Calculated properties

PBEsol run on Mg2SnSiAs4 (No. 82) finished: formation energy = -0.28 eV atom⁻¹
r2SCAN run on HgZn2S3 (Fdd2) finished: formation energy = -0.71 eV atom⁻¹
r2SCAN run on InCoSb (No. 216), neutral In on the Co site, relative to the pure elements, supercell of 24 atoms finished: defect formation energy = 1.16 eV
r2SCAN+rVV10 run on Ca2Ni2GaC (Immm), (100) surface, 4.0 Å film finished: γ_surf = 1.46 J/m²
LAK run on Sr2Pt3GaSi4 (No. 21), Al at the Si position (site 1 of 3), 1 of 12 replaced finished: density of states within about 0.4 eV of the Fermi energy = 0.352 states/eV per atom
M11 run on In5Al2P4Sb3 (Cm), neutral Sb-on-In antisite (site 1 of 5), 42-atom cell (remark: doubtful) finished: calculated largest gap near EF = 3.966 eV, calculated E_LUMO − E_HOMO = 3.966 eV
r2SCAN run on IrRh2Co4 (No. 12), Ag at the Rh position, 1 of 10 replaced (remark: doubtful: it includes the strain energy of another functional's geometry) finished: energy of substitution = 1.13 eV
HSE06 run on Sr2ZrPbO6 (No. 146) finished: formation energy = -2.55 eV atom⁻¹
HISS run on CoO8Cl2 (R-3) (remark: doubtful: differences from other cells or methods may come from unequal k-meshes, smearings or other settings) finished: hole effective mass (harmonic mean over directions) = 4.362 mₑ
r2SCAN run on LaSe2 (No. 14) finished: lattice parameter along the a axis = 8.621 Å, b = 4.289 Å, c-axis lattice parameter = 8.564 Å
r2SCAN+SOC run on Ta3Mo (No. 71) finished: density of states within about 0.4 eV of the Fermi energy = 0.906 states/eV per atom
HSE06 run on PbSnSTe (No. 1) (remark: doubtful: the cells may differ in a second way, such as a distortion that only some of them made, so their differences needn't come from the stated change) finished: calculated largest gap near EF = 0.817 eV, calculated E_LUMO − E_HOMO = 0.817 eV